Calculated properties

Compound & System & Method & Remark & E$_{ads}$ (negative for stable adsorption) [eV] \\
\hline
RuCp2 adsorbed on GaN(0001), with three Cl for every four top Ga atoms & coverage 0.95 per nm², intact & RPBE-D3//r2SCAN+rVV10 & not checked against measurements; the gap nearly closes, so it's sensitive to the cell and method; the slab has an unscreened polarization field & -0.45 \\